Computed values

| crystal | space group | system | theory | density of states within about 0.2 eV of the Fermi level [states/eV per atom] |
|---|---|---|---|---|
| cubic Laves phase LuAl2 | Fd-3m | +0.75% biaxial strain in the (001) plane | PW91 | 0.589 |
| L12 Cu3Pt | - | using the PtNi3 cell parameters | LDA | 0.452 |